First-principles data

- otherwise H-covered Si(110), reaction SnH3* → SnH* + H2(g) (elimination from an adsorbed fragment; the group's H leaves with one of its own H atoms) at two bonded surface atoms (Ge-SnH3 and Ge-H), 1.25 nm² cell: r2SCAN+rVV10 (remark: the surface rearranged as it relaxed) ZPE contribution to the activation energy -0.08 eV, zero-point energy correction to the reaction energy to the separated products -0.11 eV